DFT results

formula & space group & system & functional & remark & work function [eV] \\
\hline
copper aluminum selenide CuAl2Se4 & I-42m, #121 & (101) surface plane, 4.8 Å thick film & r2SCAN & - & 6.11 \\
Y3PSb2 & I4/mmm & (100) surface, 8.4 Å film & WC & - & 3.56 \\
strontium nickel phosphide SrNi2P2 & I4/mmm, #139 & (100) surface plane, 15.6 Å thick film & HSE06 & - & 4.04 \\
V4Ru4Ir5 intermetallic & I4/m, #87 & (100) surface plane, 4.8 Å thick film & PBEsol & - & 4.59 \\
Y2PtIn & - & (110) film, about 10 Å thick (on the ordered crystal's own axes), with Cd for the outermost In & MVS & - & 3.42 \\
Ag2Al intermetallic & P21/m, #11 & (010) surface plane, 8.9 Å thick film & PBEsol & - & 4.31 \\
Mg2Pd3Sn intermetallic & P-3m1, #164 & (10-10) surface plane, 15.6 Å thick film & r2SCAN & - & 3.78 \\
Ir3Zn7 intermetallic & C2/m, #12 & (100) surface plane, 20.0 Å thick film & HSE06 & - & 4.76 \\
NbRh intermetallic & - & film with its surfaces parallel to the (001) planes, ≈11 Å thick, Nb → V substitution at the outermost Nb sites & PBEsol & - & 4.51 \\
(110) D03 Ta3W surface & - & 6.9 Å thick film & optB88-vdW & - & 5.03 \\
W3MoCr2 & P4/mmm & (110) surface, 8.6 Å film & HSE06 & - & 4.89 \\
Sc2FeCo3 intermetallic & - & film with its surfaces parallel to the (10-10) planes, thickness: approx. 8 Å, indexing: ordered cell, substitution: Zr for outermost Sc & HSE06 & doubtful & 3.69 \\
Li3In2 intermetallic & R-3m, #166 & (10-11) surface plane, 3.9 Å thick film & PBEsol & - & 2.84 \\
Pt4ZnAl3 intermetallic & I4/mmm, #139 & (100) surface plane, 6.0 Å thick film & PBEsol & - & 4.85 \\
Ti5Mo & P-1 & (110) surface, 7.9 Å film & r2SCAN & - & 3.86 \\
Y3Ag8 & - & (001) film, about 11 Å thick ({210} on the underlying cubic axes), with Cu for the outermost Ag & HSE12s & - & 3.53 \\
scandium nickel germanide ScNi2Ge3 & I4/mmm, #139 & (101) surface plane, 7.7 Å thick film & HISS & - & 4.81 \\
PdNiAuIn2 & P3m1 & (11-20) surface, 6.5 Å film & r2SCAN+rVV10 & - & 4.53 \\
titanium niobium nitride Ti4NbN4 & I4/m, #87 & (100) surface plane, 13.3 Å thick film & HSE03 & - & 2.79 \\
Fe3Co2Ni2 & R3m & (11-20) surface, 6.2 Å film & r2SCAN & - & 4.04 \\
WCr & P4/nmm & (001) surface, 6.0 Å film & LDA & - & 4.60 \\
Co3Ni & Pm-3m & (111) surface, 4.0 Å film & r2SCAN & - & 5.00 \\
hafnium zirconium titanium nitride HfZrTi2N4 & P4mm, #99 & (110) surface plane, 8.8 Å thick film & r2SCAN & - & 2.19 \\
calcium lanthanum palladium arsenide CaLaPd2As2 & P-3m1, #164 & (11-20) surface plane, 8.6 Å thick film & r2SCAN & - & 4.15 \\